## B4 zinc monoxide, In–N complex (In_{Zn}–N_{O}), charge +1, spin 1/2, about C1 symmetry, nucleus: Zn with 3 O at 1.93 to 1.96 Å and 1 N at 2.12 Å, 2.12 Å from the atom with the most spin
PBEsol on HSE06 geometries results
quadrupole coupling eQVzz/h of ⁶⁷Zn: 27.1 MHz
net spin on the atom (in its Voronoi cell): 0.056 electrons